Within rev-vdW-DF2, O absorbed interstitially just beneath the CoSi$_{2}$(110) surface with Co/Si termination (the most weakly bound atom of an adsorbed layer of 9.9 O atoms/nm² (8 per cell), with the others left on the surface, most stable site 2.15 to 4.3 Å deep) is found to have a lowest of the three O normal-mode frequencies in a rigid host of 217 cm^-1, an O vibrational frequency (second highest of three modes, frozen lattice) of 619 cm^-1 and an O local vibrational mode (LVM) frequency, highest of three, host frozen of 691 cm^-1.

an extra O atom in amorphous NbN (in one cell, at the highest saddle of the easiest endless path, with nearby atoms Nb 2.09, Nb 2.13, Nb 2.21, Nb 2.29, Nb 2.36 Å away) was studied in r2SCAN (remark: a learned potential made the glass; no mode is imaginary here, as the unstable one also moves the host), where its lowest of the three normal-mode frequencies of oxygen in a rigid host equals 198 cm^-1, its second-highest of the three vibrational frequencies of O in the frozen host equals 436 cm^-1 and its ν$_{max}$ of the three O modes (host fixed) equals 564 cm^-1.

Within r2SCAN, an added oxygen atom in amorphous Cu$_{50}$Ta$_{50}$ (in one cell, at the highest saddle of the easiest endless path, with nearby atoms Ta 2.00, Ta 2.01, Ta 2.04, Ta 2.13 Å away) (remark: a learned potential made the glass; no mode is imaginary here, as the unstable one also moves the host) is found to have a lowest of the three normal-mode frequencies of oxygen in a rigid host of 269 cm^-1, a second-highest of the three vibrational frequencies of O in the frozen host of 493 cm^-1 and a ν$_{max}$ of the three O modes (host fixed) of 586 cm^-1.

the transition state for diffusion of O into the Pd(111) surface (the most weakly bound atom of an adsorbed layer of 10.1 O atoms/nm² (6 per cell), with the others left on the surface, between its most stable site on the surface and that up to 2.15 Å deep) was studied in rev-vdW-DF2 (remark: the highest saddle may be that of a move along the surface; rough, as the saddle is mainly a motion of other atoms; the saddle leads to a state with another adatom moved), where its lower frequency of the two O modes orthogonal to the reaction coordinate in a rigid host equals 346 cm^-1 and its higher of the two O vibrational frequencies perpendicular to the path (host atoms fixed) equals 427 cm^-1.

Within rev-vdW-DF2, the O in-diffusion saddle point for the Si termination of ZrSi$_{2}$(021) (axes c < a < b, the most weakly bound atom of an adsorbed layer of 4.9 O atoms/nm² (3 per cell), with the others left on the surface, between its most stable site on the surface and that up to 2.58 Å deep) is found to have a lower frequency of the two O modes orthogonal to the reaction coordinate in a rigid host of 318 cm^-1 and a higher of the two O vibrational frequencies perpendicular to the path (host atoms fixed) of 519 cm^-1.